{"formula": "K4PtPd (11-20) surface", "sg": "R-3m", "case": "10.7 Å slab", "xc": "DFT (PBEsol)", "electron affinity χ [eV]": 2.07}
{"formula": "ordered InI0.5Cl0.5", "case": "sheet", "xc": "vdW-DF-cx", "electron affinity χ [eV]": 2.89}
{"formula": "GaAl2P3 (100) surface", "sg": "I-4m2", "case": "3.9 Å slab", "xc": "DFT (PBEsol)", "electron affinity χ [eV]": 3.79}
{"formula": "Si3GeSn2", "sg": "Imm2", "case": "(010) surface, 8.3 Å film, hydrogen-capped", "xc": "PW91", "electron affinity χ [eV]": 3.59}
{"formula": "ScGa3C3 (11-20) surface", "sg": "P-6m2", "case": "6.9 Å slab", "xc": "r²SCAN+D3(BJ)", "electron affinity χ [eV]": 3.32}
{"formula": "Cs2O (11-20) surface", "sg": "R-3m", "case": "4.3 Å slab", "xc": "DFT-LDA", "electron affinity χ [eV]": 0.64, "measured": "Cs2O (R-3m): electron affinity 0.6 eV"}
{"formula": "BiSb3S3Te3", "sg": "Cm", "case": "sheet, 1 monolayer", "xc": "HSE06@PBE", "remark": "doubtful", "electron affinity χ [eV]": 4.42}
{"formula": "AlAs", "case": "(10-10) film, around 14 Å in thickness", "xc": "DFT (PBEsol)", "electron affinity χ [eV]": 3.96}
{"formula": "Ga2AlP3 (11-20) surface", "sg": "P3m1", "case": "7.7 Å slab", "xc": "HSE06@PBE", "electron affinity χ [eV]": 4.01}
{"formula": "CSi2 (100) surface", "sg": "Imm2", "case": "9.7 Å slab", "xc": "r2SCAN meta-GGA", "electron affinity χ [eV]": 4.90}
{"formula": "3R-MoS2", "sg": "R3m", "case": "sheet, 3 layers", "xc": "HSE06@PBE", "remark": "doubtful: the step to a band edge, which was taken from another method's bands, may not hold here", "electron affinity χ [eV]": 3.93, "measured": "MoS2 (P63/mmc): electron affinity 4 eV"}
{"formula": "TiO2 (010) surface", "sg": "Pnma", "case": "3.7 Å slab", "xc": "DFT (PBEsol)", "electron affinity χ [eV]": 4.18, "measured": "TiO2 (rutile, P42/mnm): electron affinity 4 eV"}
{"formula": "InSb3Te6", "sg": "Cm", "case": "sheet, 2 ML", "xc": "r²SCAN+D3(BJ)", "remark": "doubtful", "electron affinity χ [eV]": 4.81}
{"formula": "SnSe2", "case": "neutral Sn antisite on the Se site (SnSe) in a sheet, biaxial strain ε_∥ = +1.5%, cell size 36 atoms", "xc": "DFT (PBEsol)", "remark": "doubtful", "electron affinity χ [eV]": 5.10}
{"formula": "1T-SnS2", "case": "sheet, 3 ML", "xc": "DFT (PBE)", "electron affinity χ [eV]": 5.24, "measured": "SnS2 (P-3m1): electron affinity 4.24 eV"}
{"formula": "ordered CsBr0.5Cl0.5 (11-20) surface", "sg": "R-3m", "case": "10.0 Å slab", "xc": "DFT (PBE)", "electron affinity χ [eV]": 1.33}